{"formula": "Co(0001): Zn(C₂H₅)(acac)* -> Zn(C₂H₅)* + acac*", "case": "acac: acetylacetonate", "xc": "r²SCAN+rVV10//rev-vdW-DF2", "remark": "the same calculation in rev-vdW-DF2 missed its lab check; the path may not begin at the reactant's pose; no saddle, as the path falls straight to the products; the top lies below the separated reactants or products", "peak energy of the proposed reaction pathway with respect to the gaseous reactant [eV]": -1.92}
{"formula": "reaction Ti(CH3)2Cp2* → Ti(cyclo[CCHCHCHCH])(CH3)2(Cp)* + H* on Si-terminated C54-TiSi2(111) precovered with 3.9 N(CH3)2 per nm²", "case": "supercell area of 1.82 nm²", "xc": "RPBE//rev-vdW-DF2", "remark": "the surface itself rearranges; the layer rearranges into a higher form than its reference, and a lower one may exist; the search may have missed a lower arrangement of the layer; the barrier may be far too high, as the top wasn't joined to the reactant; no saddle, as the path falls straight to the products", "peak energy of the proposed reaction pathway with respect to the gaseous reactant [eV]": 4.16}